Computed values

We ran HSE06 on SnInCdMgSr (space group C2, No. 5) and found that its density of electronic states g(E) within roughly 0.4 eV on either side of the Fermi level is 0.218 states/eV per atom and its frequency of the highest optical mode at Γ in the computed cell is 219.4 1/cm.
We ran SevenNet-0 (machine-learned potential) on SrZnTeO5 (space group C2/c) (remark: doubtful: the cell is unstable against strain in DFT) and found that its B<sub>0</sub> is 85 GPa.
We ran HISS on Ti<sub>2</sub>WTaSi<sub>4</sub> (space group Pmm2, No. 25) and found that its calculated band gap E<sub>g</sub> is 0.0 eV.
When ZnCsP (space group P-6m2, No. 187) is calculated with r2SCAN, the ΔH<sub>f</sub> is -0.5 eV/atom.
We ran r2SCAN on CdBe4S2Se3 (space group Imm2) (+3% uniaxial strain along [010]) and found that its cell volume per atom is 18 Å³/atom.
We ran HSE12 on Ga<sub>3</sub>In<sub>3</sub>P<sub>5</sub>As (space group P3m1, No. 156) and found that its calculated lowest direct band-gap energy E<sub>dir</sub> is 1.332 eV.
Experiment gives Al0.75Ga0.25N (alloy, P63mc) an electron mobility of 26 cm²/(V s) (film, 5.6e+18 carriers per cm³, n-type, Si-doped). When Al<sub>3</sub>GaN<sub>4</sub> (space group P3m1, No. 156) (+1.5% [0001] uniaxial strain) is calculated with PBEsol on HSE06 bands with spin–orbit coupling, the isotropically averaged electron mobility μ<sub>e</sub> at 300 K is 980.4 cm²/(V s), the μ<sub>n</sub> (∥ stress, 300 K) is 855.4 cm²/(V s), the electron mobility μ<sub>e</sub> at 300 K averaged over directions normal to the stress axis is 1043 cm²/(V s), the p-type carrier mobility at 300 K (orientational average) is 27.05 cm²/(V s), the hole mobility along the stress direction at 300 K is 0.257 cm²/(V s) and the μ<sub>p</sub> (⊥ stress, avg., 300 K) is 40.45 cm²/(V s).
When KClF<sub>2</sub> (space group P6<sub>3</sub>/mmc, No. 194) is calculated with GAM, the cell volume per atom is 23 Å³/atom.
We ran PBEsol on Mg4AuCu (space group I422) and found that its ΔH<sub>f</sub> is -0.3 eV/atom.
We ran HSE06 on ScRhAu2 (space group P4/mmm) and found that its cell volume per atom is 17 Å³/atom.
We ran r2SCAN on Ga5B3P8 (space group R3m) (remark: without LO-TO splitting) and found that its highest-frequency Γ mode without LO–TO splitting is 730 1/cm.
When Hf2SbAsBi2 (space group P4mm) is calculated with revTPSS (remark: doubtful: it includes the strain energy of another functional's geometry), the energy relative to the composition-weighted average of HfAsBi and HfSbBi in their P4/nmm forms is 32.04 meV per atom.
When SnIn<sub>2</sub>CaO<sub>6</sub> (space group R3, No. 146) is calculated with r2SCAN, the ΔH<sub>f</sub> is -2.1 eV/atom.
When NbTaTi<sub>2</sub>C<sub>4</sub> (space group Pmm2, No. 25) is calculated with MACE-MPA-0 (machine-learned potential), the ΔH<sub>f</sub> is -0.8 eV/atom.
We ran OFR2 on InAl6Sb3As4 (space group C2/m) (at 8 GPa) and found that its cell volume per atom is 19 Å³/atom.
When TiTaAlC (space group P-3m1) is calculated with HSE12s, the density of electronic states g(E) within roughly 0.2 eV on either side of the Fermi level is 0.213 states/eV per atom.